Simulation summary

Compound, Symmetry, System, Functional, Remark, Result
amorphous Ga-Zn oxide (Ga:Zn = 1:2), -, "O atom (bonded to 1 Ga and 2 Zn; 2.85 Å from the defect) at an O vacancy holding one H (charge +1; as H on metal; the missing O was bonded to 1 Ga and 3 Zn; nearest metals Ga at 1.8 Å, Zn at 2.3 Å, Zn at 2.4 Å, Zn at 2.5 Å and Zn at 3.6 Å)", r²SCAN, such values missed their lab check; a learned potential made the glass, ¹⁷O C_Q -4.36 MHz; EFG asymmetry parameter η 0.83
elementary step Ta(CH3)2(NH)Cl2(ad) → Ta(CH3)2Cl2(ad) + NH(ad) on ε-TaN(10-11) terminated by N atoms, -, -, optB88-vdW//rev-vdW-DF2, this method puts whole depositions too far uphill, "reaction energy E_rxn, non-interacting separate adsorbates -0.46 eV"
Ni, Fm-3m, "step along [010] on the (100) surface, unreconstructed, one layer high, from the vicinal (501) surface with terraces 8.7 Å wide", LDA on rescaled PBEsol geometries, such dipoles came out smaller than the few measured ones, step-induced dipole moment μ per edge repeat (μ > 0 lowers the work function) 0.184 D
the reaction NiCp2* → Ni(Cp)* + (Cp)* on Al-terminated Ni2Al3(10-11), -, -, RPBE//rev-vdW-DF2, this method puts whole depositions too far uphill, "reaction energy E_rxn, non-interacting separate adsorbates -2.71 eV"
cubic GaAs, F-43m, "substitutional Al on the Ga site at the As-core 90° Shockley partial, Burgers vector 1/6⟨112⟩, line along ⟨110⟩, glide plane (111), core structure: glide set, with the double-period reconstruction, one defect per 16.0 Å of line", HSE06 on r²SCAN geometries, "the same calculation in r2SCAN missed its lab check in Si; only the best place tried, as it's hardly bound or is repelled", "Eb to the dislocation (q = 0, Eb > 0 attractive) 0.01 eV"
bare NiAl(110) surface, -, "ordered monolayer of the phosphonic acid C10H6F17O3P (R-PO(OH)2 → RPO3H* + ½ H2, R = 1H,1H,2H,2H-perfluorodecyl), 2.47 molecules per nm², 2 per cell", r²SCAN+rVV10 on rev-vdW-DF2 geometries, this kind of calculation missed its lab check; such changes were mostly too negative, Φ_coated − Φ_uncoated -0.34 eV
MgZnO2 (Pmc21) with 12.5% of the Zn sites occupied by Ga (2.6×10²¹ cm⁻³), -, "ordered alloy, periodic array of neutral dopants, at the undoped r2SCAN lattice, no spin-orbit coupling", HSE06 on r²SCAN geometries, this method missed its lab check, Drude optical mass parallel to a for the undoped host bands rigidly filled with the same number of conduction electrons 0.567 m0; rigid-band electron optical mass along [010] of the dopant-free host at the same carrier concentration 0.584 m0; electron optical mass parallel to c for the rigid-band host at equal carrier concentration 0.574 m0
"loss of one H atom from adsorbed SiH4 to the Mo(321) surface, leaving SiH3* and H*, at a fluorine precoverage of 10.8 atoms per nm²", -, 1.11 nm² cell, harmonic transition-state theory on rev-vdW-DF2, "this method missed its lab check on clean surfaces' barriers; the saddle has no imaginary mode on a rigid slab; the layer rearranges into a higher form than its reference, and a lower one may exist", "log10(reaction probability per collision from the gas) at 300 °C, site blocking by the layer ignored 0.0"
Ga2O3 (amorphous), -, "O atom (bonded to 3 Ga; 3.71 Å from the defect) at interstitial H (charge -1; as a hydroxyl; nearest metals Ga at 2.5 Å, Ga at 2.5 Å, Ga at 2.7 Å, Ga at 3.2 Å and Ga at 3.2 Å)", r²SCAN, "not checked against measurements; a learned potential made the glass; metals trap two of the electrons; without the cell's charged background, about 0.2 eV higher per unit of positive charge; with the core hole its sign may differ", "O 1s binding energy shift in the initial-state approximation, relative to the O mean in the pristine film 0.00 eV; initial-state O 1s core-level shift (CLS) from the same atom's binding energy in the pristine structure -0.05 eV"
HfZrO4, Pc, "N on O's site next to Ti on Hf's site, an ordered alloy, in its lowest form at each charge", HSE, not checked against measurements, "charge-state -1 relaxation volume, Fermi level pinned to the valence band edge -1.2 Å³; relaxation volume in charge state -1 with the Fermi level at the conduction band minimum -3.0 Å³; formation energy shift per percent of tensile biaxial (001) strain, q = -1, at EF = EV 37 meV/%; dE^f/dε under [100] uniaxial tension, charge state -1, EF = EV 19 meV/%"
amorphous phase of LaAlO3, -, "reaction Al-O + H2 → Al-H + H-O of one molecule with one Al-O bond, at the bond with the lowest transition state found", rev-vdW-DF2 on r²SCAN+rVV10 geometries, "barely checked against measurements; a learned potential made the glass; probably about 0.2 eV too low, to judge by coupled cluster on molecules; the search is unsure in glasses with a metal; the molecule may have easier ways to react; the attacked bond doesn't fully break", energy barrier relative to the most stable pre-reaction complex at the bond 0.95 eV
Zn2SnO4 (P4122) with 12.5% of the Sn sites occupied by Si (1.5×10²¹ cm⁻³), -, "periodic array of neutral dopants, at the undoped r2SCAN lattice, no spin-orbit coupling", r²SCAN, the same calculation in HSE06 missed its lab check; other states lie between the host-like edges, calculated Δ(EC − EV) on doping for the host-like band edges 0.000 eV
the reaction IrCl(CO)3* + Si* → Ir(CO)3* + SiCl* on Ir(111) precovered with 7.8 Si per nm², -, 1.03 nm² cell, rev-vdW-DF2, "this method missed its lab check on clean surfaces' barriers; a bond is so stretched that an adsorbate may be little more than its pieces; it may split as it lands; the barrier may be far too high, as the path may not begin at the reactant's lowest pose; only an estimate, as no saddle converged", barrier height from the separately adsorbed reactants 0.82 eV
hydroxylated hexagonal La2O3(0001) at a coverage of 10.0 OH per nm², -, "reaction O-H* + Ta(NMe2)5 → O-Ta(NMe2)4* + HNMe2 (first ligand exchange), 1.20 nm² cell", r²SCAN+rVV10, -, "difference in zero-point energy between the transition state and the adsorbed state -0.10 eV; ΔZPE of the transition state relative to the separated reactants -0.07 eV; zero-point vibrational contribution to ΔE_ads in the pre-reaction state 0.03 eV; ZPE correction to the reaction energy, separated reactants → separated products 0.03 eV"
monoclinic ZrO2, P21/c, "Ni on Zr's site, charge +2, spin 1, about C1 symmetry, nucleus: O with 3 Zr at 2.15 to 2.23 Å, 2.57 Å from the atom with the most spin", PBEsol on HSE06 geometries, "a lower, rearranged state exists", ¹⁷O isotropic hyperfine coupling constant -12.8 MHz; anisotropic ¹⁷O hyperfine coupling constant b (A∥ = a + 2b) -41.9 MHz; e²qQ/h for ¹⁷O -7.64 MHz; Voronoi atomic spin population ρ 0.546 electrons
Si(111) with every top Si atom bearing a single Cl, -, "etch step (*Si)3SiCl + F(g) → Si-F-Si, with the radical bridging the two atoms whose bond has parted (F• breaking the Si-Si back bond), 1.15 nm² cell", r²SCAN+rVV10, its electronic state is in doubt, ΔZPE of reaction (separated reactants → product) 0.06 eV
tetragonal TaAs, I4_1md, "freestanding 0.59-nm-thick (001)-oriented thin film, 4 atomic layers, unlike faces with the top one Ta-terminated, with 8.4 F atoms/nm² adsorbed in an ordered layer on the top face", RPBE on rescaled r²SCAN geometries, -, electronic density of states D(EF) per atom of the conducting material 0.604 states/(eV atom)
amorphous oxide with a metal composition of In:Ga:Zn = 2:1:2, -, "O atom (bonded to 3 In and 1 Ga; 3.28 Å from the defect) at an O vacancy holding one H (charge +1; as H on metal; the missing O was bonded to 3 In and 1 Zn; nearest metals In at 1.8 Å, Zn at 2.0 Å, In at 2.2 Å, Ga at 3.5 Å and Zn at 3.7 Å)", HSE06 on r²SCAN geometries, "such values missed their lab check; a learned potential made the glass; includes a lasting rearrangement of the glass; the sign means little, as η is near 1", ¹⁷O C_Q -3.91 MHz
the reaction CoCp(CO)2* → Co(cyclo[CCHCHCHCH])(CO)2* + H* on Si-terminated CoSi2(111) precovered with 2.0 (Cp) per nm², -, 1.49 nm² cell, harmonic transition-state theory on RPBE//rev-vdW-DF2, "the layer rearranges into a higher form than its reference, and a lower one may exist; the search may have missed a lower arrangement of the layer; may be too fast, as any rise to the separated fragments isn't counted; the reactant is unbound in this method, so this means little", lg(k_fwd/s⁻¹) at 200 °C 2.5; lg(k_fwd/s⁻¹) at 300 °C 4.3; lg(k_fwd/s⁻¹) at 400 °C 5.5
amorphous In-Ga-Zn oxide (In:Ga:Zn = 3:2:1), -, metal with a share of the trapped electrons at an O vacancy (charge 0), r²SCAN ΔSCF, not checked against measurements; a learned potential made the glass; some sites may ionize in a larger cell; some sites aren't minima in HSE06; some sites include a lasting rearrangement of the glass, mean In 3d binding energy of the 9 sites bound to 5 O minus that of all In atoms in the defect-free film -0.38 eV
cubic BN, F-43m, "oxygen incorporated on the nitrogen sublattice complexed with silicon incorporated on the boron sublattice, charge +1, spin 1/2, about Cs symmetry, nucleus: B with 4 N at 1.55 to 1.57 Å, 2.39 Å from the atom with the most spin, mean of 2 alike", HSE, this charge is never the stable one; in a test radical the isotropic part was over 25% off the all-electron value, boron-11 hyperfine tensor eigenvalue closest to zero 14.5 MHz; intermediate-magnitude principal value of the ¹¹B hyperfine tensor 15.3 MHz; largest-magnitude principal value of the ¹¹B hyperfine tensor 20.6 MHz; core-polarization contribution to the ¹¹B isotropic hyperfine coupling constant -1.47 MHz
"hydroxylated α-Al2O3(0001), with 15.3 bridging OH per nm²", -, "band of the Al-O stretch of OH bonded to two Al (mixed with the Al-O stretch of OH bonded to two Al and Ti; the lower in wavenumber of 2 such; one mode per cell) at the reacting site after the step O-SiMe3* + TiCl4 → O-TiCl3* + SiMe3Cl (earlier: SiMe3(NMe2) binds at O-H and loses NMe2 as HNMe2), 1.4 nm² cell", r²SCAN+rVV10, "not checked against measurements; the product may have lower forms; less sure, as it couples to atoms that were held", "infrared intensity I⊥ (per cell, field perpendicular to the surface plane) 0.4 km/mol"
interstitial H near the interface of HfSiO4 on Si(001), -, "0.1 Å into the amorphous HfSiO4 from interface 2, the lower (001) face of Si against HfSiO4, bonded to 2 Si at charge +1, bonded to 1 Si at charge -1, Fermi level at the VBM of Si, against H2 molecules", HISS, one site in one model; not checked against measurements, defect formation energy in charge state +1 -0.01 eV; defect formation energy in charge state 0 0.92 eV; defect formation energy in charge state -1 1.97 eV
reaction Rh(MeCp)(chd)* → Rh(MeCp)* + chd* on Rh(211) precovered with 1.7 (MeCp) per nm², -, "1.78 nm² cell, chd: 1,3-cyclohexadiene", rev-vdW-DF2, this method missed its lab check on clean surfaces' barriers; an adsorbed state may be short-lived; the layer has a lower arrangement that the search missed; DFT didn't follow the whole path, activation energy from the adsorbed reactant 1.55 eV